crystal; symmetry; functional; result
Ge₂NiTa₂Zr₄; Amm2; DFT (r2SCAN); average distance between Ta and its 2 nearest neighbours 2.812 angstrom
Ga₂N₂Nb₃Ta₃; Cm; DFT (r2SCAN); "average distance between Ta and its 2 nearest neighbours 2.149 angstrom; average distance between Nb and its 2 nearest neighbours 2.224 angstrom"